First-principles data

Ca at the Σ5 (001) twist GB in bcc Mo, areal solute density 1/0.99 nm⁻² by RPBE (remark: the same calculation in r2SCAN missed its lab check) -> segregation energy from a substitutional site in bulk Mo (negative if bound) (most stable site) -1.03 eV